With r2SCAN, we obtain for MgO in #225 (sheared along [11-2] on (111), cell otherwise free to relax) (remark: past the first instability in r2SCAN) a strain perpendicular to the slip plane at a shear strain of 21% of 3.5 %, a strain perpendicular to the slip plane at a shear strain of 24.5% of 4.6 %, a strain perpendicular to the slip plane at a shear strain of 28% of 5.8 %, a strain perpendicular to the slip plane at a shear strain of 31.5% of 7.0 %, a strain perpendicular to the slip plane at a shear strain of 35% of 8.3 % and a strain perpendicular to the slip plane at a shear strain of 38.5% of 9.6 %. Calculations on SiC in #186 (polytype 4H, shear plane (10-10), shear direction [-12-10], other σij = 0) with r2SCAN yield a strain perpendicular to the slip plane at a shear strain of 1.4% of 0.0 %, a strain perpendicular to the slip plane at a shear strain of 3.5% of 0.1 %, a strain perpendicular to the slip plane at a shear strain of 7% of 0.4 %, a strain perpendicular to the slip plane at a shear strain of 10.5% of 0.8 %, a strain perpendicular to the slip plane at a shear strain of 14% of 1.4 % and a strain perpendicular to the slip plane at a shear strain of 17.5% of 2.1 %. With r2SCAN, we obtain for Ge in #227 (under equibiaxial tensile strain in the (111) plane, relaxed along the normal) an ε⊥ at biaxial strain ε∥ = 24% of -7.7 %. With r2SCAN, we obtain for Pt in #225 (sheared along [001] on (110), cell otherwise free to relax) (remark: a lower, probably false magnetic state was set aside; past the first instability in r2SCAN) a strain perpendicular to the slip plane at a shear strain of 7% of -0.6 %, a strain perpendicular to the slip plane at a shear strain of 10.5% of -1.4 %, a strain perpendicular to the slip plane at a shear strain of 12.2% of -1.9 %, a strain perpendicular to the slip plane at a shear strain of 13.1% of -2.1 %, a strain perpendicular to the slip plane at a shear strain of 14% of -2.4 % and a strain perpendicular to the slip plane at a shear strain of 15.8% of -2.9 %. Calculations on an ordered alloy with B substituting for 1 of 8 Si atoms in Si in #227 (P-43m Si7B cell, zero net charge, (111)[11-2] shear deformation with all other strains free to relax) with r2SCAN yield a strain perpendicular to the slip plane at a shear strain of 21% of -0.7 %, a strain perpendicular to the slip plane at a shear strain of 24.5% of -0.6 %, a strain perpendicular to the slip plane at a shear strain of 28% of -0.6 %, a strain perpendicular to the slip plane at a shear strain of 31.5% of -0.7 %, a strain perpendicular to the slip plane at a shear strain of 35% of -0.3 % and a strain perpendicular to the slip plane at a shear strain of 36.8% of -0.3 %. Calculations on AlN in #186 (wurtzite phase, sheared on the (0001) plane in the [1-100] direction under 8 GPa constant confining pressure, remaining stresses relaxed, stress and strain measured from the hydrostatically compressed state) with r2SCAN yield a strain perpendicular to the slip plane at a shear strain of 21% of 1.7 %, a strain perpendicular to the slip plane at a shear strain of 24.5% of 2.0 %, a strain perpendicular to the slip plane at a shear strain of 28% of 2.2 % and a strain perpendicular to the slip plane at a shear strain of 31.5% of 2.3 %. Calculations on Ta in #229 ((112)[-1-11] shear test under a steady hydrostatic tensile preload of 2 GPa, otherwise free to deform, stress and strain zeroed after preloading) with r2SCAN (remark: past the first instability in r2SCAN) yield a strain perpendicular to the slip plane at a shear strain of 17.5% of 0.9 %, a strain perpendicular to the slip plane at a shear strain of 19% of 1.0 %, a strain perpendicular to the slip plane at a shear strain of 21% of 1.1 % and a strain perpendicular to the slip plane at a shear strain of 24.5% of 1.5 %. With r2SCAN, we obtain for NiSi in #62 (MnP-type, b < a < c, (001)[010] shear, all other stress components relaxed) a strain perpendicular to the slip plane at a shear strain of 1.4% of 0.0 %, a strain perpendicular to the slip plane at a shear strain of 3.5% of 0.3 %, a strain perpendicular to the slip plane at a shear strain of 7% of 1.3 %, a strain perpendicular to the slip plane at a shear strain of 8.8% of 2.0 %, a strain perpendicular to the slip plane at a shear strain of 9.9% of 2.6 % and a strain perpendicular to the slip plane at a shear strain of 10.5% of 3.1 %. Calculations on W in #229 (under equibiaxial tensile strain in the (100) plane, relaxed along the normal) with r2SCAN yield an ε⊥ at biaxial strain ε∥ = 9.5% of -7.2 % and an ε⊥ at biaxial strain ε∥ = 10% of -8.5 %. With r2SCAN, we obtain for NbLiO3 in #161 (LiNbO3-type, (0001)[1-100] shear, other stress components relaxed) a strain perpendicular to the slip plane at a shear strain of 1.4% of 0.0 %, a strain perpendicular to the slip plane at a shear strain of 3.5% of 0.1 %, a strain perpendicular to the slip plane at a shear strain of 7% of 0.4 %, a strain perpendicular to the slip plane at a shear strain of 10.5% of 0.9 %, a strain perpendicular to the slip plane at a shear strain of 12.2% of 1.2 % and a strain perpendicular to the slip plane at a shear strain of 14% of 1.6 %. With PBEsol, we obtain for Fe in #229 (sheared along [1-10] on (110), cell otherwise free to relax) a strain perpendicular to the slip plane at a shear strain of 21% of 2.8 % and a strain perpendicular to the slip plane at a shear strain of 24.5% of 3.7 %. With r2SCAN, we obtain for Nb in #229 (sheared along [11-1] on (123), cell otherwise free to relax) (remark: the structure may change to another form before the highest stress) a strain perpendicular to the slip plane at a shear strain of 17.5% of 4.4 %, a strain perpendicular to the slip plane at a shear strain of 21% of 4.8 %, a strain perpendicular to the slip plane at a shear strain of 24.5% of 5.2 % and a strain perpendicular to the slip plane at a shear strain of 26.2% of 5.3 %. With r2SCAN, we obtain for CoSi2 in #225 (fluorite structure, (001)[110] shear, other stress components relaxed) (remark: the structure may change to another form before the highest stress; past the first instability in r2SCAN) a strain perpendicular to the slip plane at a shear strain of 14.9% of -1.5 %, a strain perpendicular to the slip plane at a shear strain of 15.8% of -1.6 %, a strain perpendicular to the slip plane at a shear strain of 17.5% of -1.6 %, a strain perpendicular to the slip plane at a shear strain of 21% of -1.6 %, a strain perpendicular to the slip plane at a shear strain of 24.5% of -1.4 % and a strain perpendicular to the slip plane at a shear strain of 28% of -1.0 %. With r2SCAN, we obtain for Ga2O3 in #12 (β-Ga₂O₃ prototype, setting b < c < a, β = 104°, shear in the (100)[011] slip system, other σij = 0) a strain perpendicular to the slip plane at a shear strain of 21% of 4.9 %, a strain perpendicular to the slip plane at a shear strain of 21.9% of 5.8 % and a strain perpendicular to the slip plane at a shear strain of 22.3% of 6.2 %. With r2SCAN, we obtain for GaN in P63mc (wurtzite structure, in shear on (0001) along [1-100], other stresses relaxed) a strain perpendicular to the slip plane at a shear strain of 35.9% of 0.9 % and a strain perpendicular to the slip plane at a shear strain of 36.8% of 1.0 %. With r2SCAN, we obtain for NbN in #225 (sheared along [110] on (001), cell otherwise free to relax) (remark: in r2SCAN the structure is unstable, or nearly so, even before it's strained) a strain perpendicular to the slip plane at a shear strain of 17.5% of 0.3 %, a strain perpendicular to the slip plane at a shear strain of 21% of 0.3 %, a strain perpendicular to the slip plane at a shear strain of 24.5% of 0.4 %, a strain perpendicular to the slip plane at a shear strain of 28% of 0.4 %, a strain perpendicular to the slip plane at a shear strain of 31.5% of 0.5 % and a strain perpendicular to the slip plane at a shear strain of 35% of 0.9 %. With r2SCAN, we obtain for C in #227 (sheared along [1-10] on (111), cell otherwise free to relax) a strain perpendicular to the slip plane at a shear strain of 21% of 1.9 %, a strain perpendicular to the slip plane at a shear strain of 24.5% of 2.5 %, a strain perpendicular to the slip plane at a shear strain of 28% of 3.2 %, a strain perpendicular to the slip plane at a shear strain of 29% of 3.7 %, a strain perpendicular to the slip plane at a shear strain of 29.8% of 3.9 % and a strain perpendicular to the slip plane at a shear strain of 30.6% of 4.5 %. With r2SCAN, we obtain for ZnO in P63mc (wurtzite structure, in shear on (10-10) along [-12-10], other stresses relaxed) a strain perpendicular to the slip plane at a shear strain of 21% of 2.0 %, a strain perpendicular to the slip plane at a shear strain of 24.5% of 2.5 %, a strain perpendicular to the slip plane at a shear strain of 26.2% of 2.7 % and a strain perpendicular to the slip plane at a shear strain of 28% of 2.9 %. Calculations on Au in Fm-3m (in shear on (001) along [100], other stresses relaxed) with r2SCAN yield a strain perpendicular to the slip plane at a shear strain of 1.4% of 0.0 %, a strain perpendicular to the slip plane at a shear strain of 3.5% of 0.5 %, a strain perpendicular to the slip plane at a shear strain of 4.4% of 0.8 %, a strain perpendicular to the slip plane at a shear strain of 5.2% of 1.1 %, a strain perpendicular to the slip plane at a shear strain of 5.9% of 1.4 % and a strain perpendicular to the slip plane at a shear strain of 6.5% of 1.7 %. With r2SCAN, we obtain for AlNi in #221 (under equibiaxial tensile strain in the (110) plane, relaxed along the normal) an ε⊥ at biaxial strain ε∥ = 12% of -8.9 %, an ε⊥ at biaxial strain ε∥ = 13% of -9.9 % and an ε⊥ at biaxial strain ε∥ = 14% of -11.2 %. With r2SCAN, we obtain for Ag in #225 (sheared along [1-10] on (110), cell otherwise free to relax) a strain perpendicular to the slip plane at a shear strain of 17.5% of -2.8 % and a strain perpendicular to the slip plane at a shear strain of 21% of -3.9 %. With r2SCAN, we obtain for ZrB2 in #191 (AlB2-type, (0001)[2-1-10] shear, other stress components relaxed) (remark: past the first instability in r2SCAN) a strain perpendicular to the slip plane at a shear strain of 24.5% of 7.4 %, a strain perpendicular to the slip plane at a shear strain of 28% of 9.3 %, a strain perpendicular to the slip plane at a shear strain of 31.5% of 11.3 % and a strain perpendicular to the slip plane at a shear strain of 35% of 13.3 %. Calculations on Ru in #194 (relaxed (0001)[1-100] shear, constant hydrostatic P = 8 GPa, stress and strain measured from the pressurized state) with r2SCAN yield a strain perpendicular to the slip plane at a shear strain of 1.4% of 0.0 %, a strain perpendicular to the slip plane at a shear strain of 3.5% of 0.1 %, a strain perpendicular to the slip plane at a shear strain of 7% of 0.4 %, a strain perpendicular to the slip plane at a shear strain of 10.5% of 0.8 %, a strain perpendicular to the slip plane at a shear strain of 12.2% of 1.1 % and a strain perpendicular to the slip plane at a shear strain of 14% of 1.4 %. With r2SCAN, we obtain for Mo in #229 (under equibiaxial tensile strain in the (100) plane, relaxed along the normal) an ε⊥ at biaxial strain ε∥ = 0.8% of -0.5 %, an ε⊥ at biaxial strain ε∥ = 2% of -1.2 %, an ε⊥ at biaxial strain ε∥ = 4% of -2.4 %, an ε⊥ at biaxial strain ε∥ = 6% of -3.6 %, an ε⊥ at biaxial strain ε∥ = 8% of -5.1 % and an ε⊥ at biaxial strain ε∥ = 8.5% of -5.8 %.